Calculated properties

With TPSSh, we obtain for ordered GaSb$_{0.5}$As$_{0.5}$ [Cm, #8] (remark: doubtful: it includes the strain energy of another functional's geometry) an energy of mixing from GaAs and GaSb in the P63mc structure of 32.80 meV/atom.